Computed values

PBEsol on rescaled r2SCAN geometries gives an excess nitrogen atom in a-Ta₄N (in one cell, at the highest saddle of the easiest endless path, with nearby atoms Ta 2.02, Ta 2.12, Ta 2.15, Ta 2.33, Ta 2.33 Å away, without zero-point energy) (remark: not checked against measurements; exchange with the host's own atoms wasn't searched, and may be easier; for H in metallic glasses such barriers are mostly above the measured ones; a learned potential made the glass) an activation energy of permeation (per atom, from N2 gas) of -0.92 eV and an activation energy of diffusion of 2.10 eV.